{"formula": "a single Mo adatom at a close-packed step of Au(100)", "xc": "r2SCAN+rVV10", "remark": "this method missed its lab check on metal adatoms; the adatom is metastable, as it's lower once it enters or rearranges the surface", "adsorption energy of the adatom attached to the step from the lower terrace, free-atom reference (negative = bound) [eV]": -3.446}
{"formula": "a single Sn adatom at an A step (with a square microfacet) of Os(0001)", "xc": "PBEsol", "remark": "the same calculation in r2SCAN+rVV10 missed its lab check on metal adatoms", "adsorption energy of the adatom attached to the step from the lower terrace, free-atom reference (negative = bound) [eV]": -5.984}
{"formula": "single Zn adatom at a type-A step edge (square microfacet) of Ni(111)", "xc": "RPBE", "remark": "the same calculation in r2SCAN+rVV10 missed its lab check on metal adatoms", "adsorption energy of the adatom attached to the step from the lower terrace, free-atom reference (negative = bound) [eV]": -1.641}
{"formula": "Au/W(110), single adatom at a close-packed step", "xc": "RPBE", "remark": "the same calculation in r2SCAN+rVV10 missed its lab check on metal adatoms", "adsorption energy of the adatom attached to the step from the lower terrace, free-atom reference (negative = bound) [eV]": -3.354}